Computed values

Ru substituting for Si at the (112)[1-10] symmetric tilt grain boundary in C11b MoSi2, substituting on the most compressed Si site, one solute atom per 0.82 nm²
functional: r2SCAN meta-GGA
remark: not checked against measurements
bulk-to-segregation-site energy difference for the solute, substitutional in bulk MoSi$_2$ as reference (negative = exothermic segregation): -0.38 eV